First-principles data

Calculations on N3 Y4 (I4/mmm, no. 139) with HSE06 yield a theoretical band gap of 0.0 eV.